First-principles data

1. HfTaTi$_2$Si$_4$ (Pmm2), pressurized to 9 GPa: PBE maximum distance from Ti to its first-shell neighbors 2.842 Å, volume change -6.381 %
2. TiNbCN (Cm), +0.75% biaxial strain in the (001) plane: r2SCAN maximum distance from Ti to its first-shell neighbors 2.219 Å, ε$_{zz}$ (z normal to the (001) plane) -0.481 %
3. BaSrTi$_2$O$_6$ (BST 50/50) (Imm2), +2.4% [100] uniaxial strain: PBEsol maximum distance from Ti to its first-shell neighbors 2.142 Å, mean transverse normal strain -0.343 %
4. HfTi$_3$O$_8$ (C2/m), +1.5% [001] uniaxial strain: PBE maximum distance from Ti to its first-shell neighbors 2.052 Å, mean transverse normal strain -0.539 %
5. KLaTi$_2$O$_6$ (Amm2), +1% [100] uniaxial strain: PBEsol maximum distance from Ti to its first-shell neighbors 2.025 Å, mean transverse normal strain -0.291 %
6. Ti$_3$NiSi$_4$ (Pm), -1.5% [001] uniaxial strain: PBE maximum distance from Ti to its first-shell neighbors 3.360 Å, mean transverse normal strain 0.551 %
7. TiSiO$_4$ (titanium orthosilicate) (Cmmm), -0.75% [100] uniaxial strain: PBE maximum distance from Ti to its first-shell neighbors 2.016 Å, mean transverse normal strain 0.127 %
8. HfW$_2$TiSi$_4$ (Pm), -0.5% isotropic strain within the (001) plane: PBEsol maximum distance from Ti to its first-shell neighbors 2.702 Å, ε$_{zz}$ (z normal to the (001) plane) 0.482 %
9. Hf$_2$ZrTiO$_8$ (Pm), +0.8% [010] uniaxial strain: PBEsol maximum distance from Ti to its first-shell neighbors 2.306 Å, mean transverse normal strain -0.195 %
10. W$_2$TiVO$_8$ (Pmmm), +1.5% isotropic strain within the (001) plane: PBE (remark: doubtful) maximum distance from Ti to its first-shell neighbors 2.007 Å, ε$_{zz}$ (z normal to the (001) plane) -0.609 %
11. HfTiO$_4$ (hafnium titanate) (Pmn2$_1$), -3.6% isotropic strain within the (010) plane: PBEsol maximum distance from Ti to its first-shell neighbors 1.985 Å, ε$_{zz}$ (z normal to the (010) plane) 2.850 %
12. Ba$_2$TiSnO$_6$ (Pmm2), +1.5% isotropic strain within the (001) plane: PBE maximum distance from Ti to its first-shell neighbors 2.086 Å, ε$_{zz}$ (z normal to the (001) plane) -1.237 %